Calculated properties

Compound, Case, Functional, Remark, Result
amorphous Ga2O3, "O atom (neighbours Ga at 1.82 Å (which has 3 O), Ga at 1.88 Å (4 O), Ga at 2.09 Å (6 O); 3.05 Å from the defect) at interstitial H (charge 0; as a hydroxyl; nearest metals Ga at 2.1 Å, Ga at 2.4 Å, Ga at 2.6 Å, Ga at 2.9 Å and Ga at 3.4 Å)", HSE06 on r²SCAN geometries, not checked against measurements; a learned potential made the glass; this form is never the stable one in HSE06, isotropic ¹⁷O hyperfine coupling -66.0 MHz; principal ¹⁷O hyperfine value (smallest in size) -50.0 MHz; principal ¹⁷O hyperfine value (middle in size) -51.0 MHz; principal ¹⁷O hyperfine value (largest in size) -97.0 MHz
the Mo vacancy on bcc Mo(310), ideal cut, DFT-PBEsol, not checked against measurements, formation energy (against the bulk) 0.37 eV
N on O's site in amorphous In-Ga-Zn oxide (In:Ga:Zn = 2:3:1), "at an O site originally bonded to Ga at 1.85 Å, Ga at 2.02 Å, In at 2.09 Å, Fermi level at the conduction band minimum, against ½N2 and ½O2", DD-PBE0, "a learned potential made the glass; not checked against measurements, and a related check on crystals missed; one site in one model; includes a lasting rearrangement of the glass", formation energy (charge -1) 3.44 eV
gas-phase reaction (CH3)3CNH2 → CH3C(CH3)NH2 + CH3, -, optB88-vdW//PBE0-D3(BJ), -, reaction enthalpy at 298 K 316.9 kJ/mol
an interstitial H2 molecule in amorphous In-Zn oxide (In:Zn = 1:1), mean over sites beside voids, HSE06 (relaxed in HSE06), a learned potential made the glass; not checked against measurements, "lowest single-hop barrier (charge 0, from H2 to one H on metal and a hydroxyl) 0.42 eV; lowest single-hop barrier (charge 0, H2 moves to another place) 1.09 eV"
gas-phase reaction Ge(iPrCp)2 → Ge(iPrCp) + iPrCp, -, a collision-limit estimate on ωB97M(2)//PBE0-D3(BJ), not checked against measurements, log10 of an upper bound on the high-pressure rate constant in s⁻¹ (200 °C) -9.6; log10 of an upper bound on the high-pressure rate constant in s⁻¹ (300 °C) -4.1; log10 of an upper bound on the high-pressure rate constant in s⁻¹ (400 °C) -0.3
Hf_i in amorphous Ti37Al27C36, "starting positions at the largest voids, after relaxation, mean over sites", PBEsol on r²SCAN geometries, the same calculation in r2SCAN missed its lab check; a learned potential made the glass; single hops understate the barrier to diffusion, barrier of the easiest single hop 1.88 eV; solution energy at the easiest hop's saddle (against bulk Hf) 1.44 eV
•Ga≡N3 defect near the interface of SiO2 on polar-face GaN, "in the GaN, 0.6 Å away from interface 1 with SiO2, gallium face (0001)", DFT-r2SCAN, one site in one model; the same calculation in HSE06 failed its lab check on Si and SiC, effective correlation energy U (charge 0) 0.67 eV